Simulation summary

rev-vdW-DF2 gives the reaction Ru(cyclo[C(CH2CH2)CHCHCHCH])(EtCp)* → Ru(EtCp)* + cyclo[C(CH2CH2)CHCHCHCH]* on Ru(10-11) (remark: this method missed its lab check) an activation barrier from the adsorbed reactant of 0.22 eV.
HSE06 gives interstitial H in amorphous Ga-Zn oxide (Ga:Zn = 2:1) (168-atom sample no. 8) (remark: a learned potential made the glass; not checked against measurements; the RPA puts such levels lower in energy) a transition level below conduction band (+1/-1, between each charge's most stable site, counting only the hydride at -1) of -0.09 eV and a transition level below conduction band (+1/-1, between each charge's most stable site) of -0.03 eV.
r2SCAN predicts that Sn on Hf's site in monoclinic HfO2 in P21/c (charge -2) has a Bader charge of Hf (one atom 3.4 Å from the defect's centre) of 2.64 e, a Bader charge of Hf (mean over 4 atoms 3.5 Å from the defect's centre) of 2.64 e, a Bader charge of Hf (one atom 3.6 Å from the defect's centre) of 2.64 e, a Bader charge of O (one atom 3.6 Å from the defect's centre) of -1.31 e, a Bader charge of O (one atom 4.4 Å from the defect's centre) of -1.29 e and a Bader charge of O (one atom 4.5 Å from the defect's centre) of -1.35 e.
r2SCAN + Landauer transport gives fcc Cu Σ5 (310)[001] symmetric tilt grain boundary with Co segregant (Cu-site substitution, solute areal density 4.95 nm⁻²) (remark: this method missed its lab check on pure metals' clean boundaries; the functionals differ widely on the added resistance; what a magnetic solute adds depends strongly on the functional) a specific resistance added to the clean boundary's of 0.029 fΩ m², a specific resistance of 0.182 fΩ m², a mean electron reflection probability of 17.2 % and a Landauer conductance per area of 0.9468 ×10¹⁵ S/m².
r2SCAN + spin-orbit coupling gives gallium (Ga) in Cmcm (r²SCAN geometry, a < c < b setting) (remark: the lattice has imaginary phonons at 295 K in one or more functionals) a ballistic conductance per area (across the (111) plane) of 1.08 ×10¹⁵ S/m².
harmonic transition-state theory on RPBE//rev-vdW-DF2 gives the reaction HBr* → Br* + H* on N-terminated ε-TaN(10-11) (remark: the saddle is mainly another motion than the bond's breaking) a log10 of the forward rate constant in s⁻¹ (200 °C) of 12.4, a log10 of the forward rate constant in s⁻¹ (300 °C) of 12.5, a log10 of the forward rate constant in s⁻¹ (400 °C) of 12.6, a log10 of the backward rate constant in s⁻¹ (300 °C, per site at unit coverages) of -9.9 and a log10 of the reaction probability per collision from the gas (300 °C) of -0.3.
RPBE gives boron nitride (BN) in F-43m (stretched along [111], otherwise unconstrained) (remark: not checked against measurements) an engineering tensile strain at the peak stress of 9.6 %.
PBEsol predicts that indium(III) phosphide (InP) in F-43m (fully relaxed (001)[100] shear deformation) (remark: not checked against measurements) has an engineering shear strain at the peak stress of 28 %.
r2SCAN-D4/SMD//B3LYP-D4 with no outer waters gives the aqueous conversion of [Cu(C2H7O7P2)(H2O)4]⁺ (octahedral, doublet, ligand bound by 1 alcohol OH and 1 phosphoryl O, protonated at coordinated alcohol O and phosphoryl O ×3) to [Cu(C2H7O7P2)(H2O)3]⁺ (square pyramidal, doublet, ligand bound by 2 phosphoryl O, protonated at alcohol O and phosphoryl O ×3) (balanced by liquid water; ligand, in any protonation state: 1-hydroxyethane-1,1-diphosphonate) (remark: not checked against measurements) a standard Gibbs energy change at 25 °C of 7.0 kJ/mol.
HSE06 predicts that the As-F pair (As_Si–F_i) in silicon (Si) (charge +1, spin 1/2, about Cs symmetry, nucleus: F with 2 Si at 1.73 to 1.84 Å, part of the defect, 1.84 Å from the atom with the most spin) (remark: this charge is never the stable one; probably depends on the cell's size) has a net spin on the atom (in its Voronoi cell) of 0.024 electrons, a net s spin on the atom (in its PAW sphere) of 0.002 electrons and a net p spin on the atom (in its PAW sphere) of 0.001 electrons.
r2SCAN-D4//ωB97X-D3(BJ) gives the gas-phase dissociative electron attachment e⁻ + AuBr3 → AuBr2 + Br⁻ (remark: not checked against measurements) a thermochemical threshold energy at 0 K of -2.37 eV.
ωB97M-V//ωB97X-D3(BJ) predicts that the gas-phase dissociation SiEt2Cl⁺ → SiEt2⁺ + Cl (remark: not checked against measurements) has a dissociation energy at 0 K of 4.87 eV.
rev-vdW-DF2 predicts that the band of the torsion of OH bonded to Ga (one mode per cell) at the reacting site after the step H2O(g) → OH* + H* (at two bonded surface atoms (bare Ga and bare N)) on clean GaN(10-10) (cell area 1.3 nm²) (remark: the product may have lower forms) has a harmonic wavenumber of 438 cm-1.
ωB97M-V//ωB97X-D3(BJ) gives the gas-phase dissociation PMe2(OtBu)⁺ → PMe(OtBu) + CH3⁺ (remark: not checked against measurements) a dissociation energy at 0 K of 5.30 eV.
r2SCAN+rVV10 gives one Ru atom on free-standing graphene with a Stone-Wales defect (at the saddle point for penetration through the sheet) a distance from the sheet's mid-plane of 0.66 Å, a Bader charge of Ru of 0.79 e, a Hirshfeld moment of Ru of 1.13 μB, a net spin moment of 2 μB, a shortest Ru-C distance of 1.88 Å and a deformation energy of the sheet of 8.30 eV.
LDA on r2SCAN+rVV10 geometries gives a free-standing (-201) film of 6 cation layers cut from β (C2/m) Ga2O3 (indexed on a 12.2 × 3.0 × 5.8 Å cell, 2×1 cell, with 2 × (O replaced by NH) on each face per 45 Å² cell) (remark: not checked against measurements; sensitive to the arrangement of H) a magnitude of the difference between its faces' vacuum levels of 0.01 eV.
r2SCAN+rVV10 gives the reaction Mo(C6H6)2 → C12H11Mo* + H* (by C-H scission) at a full inhibitor layer of bis(dimethylamino)dimethylsilane (bound by SiMe2(NMe2)2 → SiC4H12N* + C2H6N*; 1.3 per nm²), less one molecule per cell, on bare W(110) (1.48 nm² cell) (remark: not checked against measurements) an activation barrier (from the adsorbed state) of 0.36 eV.
r2SCAN gives wurtzite AlN:Sc with 25% cation substitution and Sc columns running along the c axis (Al36Sc12N48 supercell, zero stress, monodomain) a piezoelectric constant d33 of 12.5 pm/V, a piezoelectric constant d31 of -4.7 pm/V, a piezoelectric constant d15 of -2.5 pm/V and a piezoelectric constant d33,f of a clamped film (along c) of 8.12 pm/V.
RPBE//rev-vdW-DF2 predicts that Ni(tmeda)Cl adsorbed on Al/Ni-terminated NiAl(110) (tmeda: tetramethylethylenediamine) (remark: the same calculation in rev-vdW-DF2 missed its lab check; some starts fell apart, so it may be short-lived) has a formation energy (against Ni(s), CH4(g), NH3(g), HCl(g) and H2(g)) of 6.77 eV.
LC-ωPBE-D3(BJ)/SMD//B3LYP-D4 predicts that the aqueous cleavage of the Zn-O bond of Zn(OH)(H2O)2-OIn(OH)2(H2O) (a cluster model of an oxide of In, Ga, Zn or Sn, such as IGZO or ITO) by HF with H3O⁺ (3 further explicit waters, etchant at 1 mol/L, its parts already together, a path on which the metal first binds the new group) (remark: this method missed its lab check; includes the metal's uptake of water; the metal may hold too few waters; forms with a further bridge, which can be much lower, were left out) has a Gibbs energy of the reactant complex relative to the separated reactants (25 °C) of -83.8 kJ/mol, a Gibbs energy of the first transition state relative to the separated reactants (Zn-F forms, 25 °C) of -66.2 kJ/mol, a Gibbs energy of the intermediate relative to the separated reactants (with the bond whole and a new group other than water on the metal, 25 °C) of -95.7 kJ/mol, a Gibbs energy of the second transition state relative to the separated reactants (Zn-O breaks, 25 °C) of -52.4 kJ/mol and a Gibbs energy of the product complex relative to the separated reactants (25 °C) of -72.1 kJ/mol.
optB88-vdW//rev-vdW-DF2 predicts that the reaction OH* → H* + O* on Al-terminated γ-TiAl(110) (remark: not checked against measurements) has a reaction energy (each species adsorbed separately) of -1.43 eV.
PBEsol + transition-state theory with r2SCAN vibrations gives Au_Al–V_Al defect complex in purple gold (AuAl2) in Fm-3m (remark: the same calculation in r2SCAN missed its lab check on diffusion in compounds) a log10 of the defect's own diffusion coefficient in cm²/s at 300 °C of -10.4.
scalar-relativistic Hartree-Fock predicts that a neutral F atom interacting with a neutral V atom in vacuum (head-on impact, CM-frame energies, lowest electronic state obtained) (remark: not checked against measurements) has a distance of closest approach (at 1 eV) of 1.385 Å, a distance of closest approach (at 3 eV) of 1.330 Å, a distance of closest approach (at 10 eV) of 1.195 Å, a distance of closest approach (at 30 eV) of 1.002 Å, a distance of closest approach (at 100 eV) of 0.758 Å and a distance of closest approach (at 300 eV) of 0.570 Å.
r2SCAN predicts that a Ga atom (bonded to 4 O; 3.34 Å from the defect) at an O vacancy (charge 0; the missing O was bonded to 2 Ga and 1 Zn; nearest metals Ga at 1.6 Å, Ga at 1.8 Å, Zn at 2.5 Å, Ga at 3.0 Å and Ga at 3.3 Å) in amorphous Ga-Zn oxide (Ga:Zn = 5:1) (remark: not checked against measurements; a learned potential made the glass; with the core hole its sign may differ) has an initial-state Ga 1s binding-energy shift (relative to its element's mean in the defect-free film) of -0.03 eV and an initial-state Ga 1s binding-energy shift (relative to the same atom without the defect) of -0.23 eV.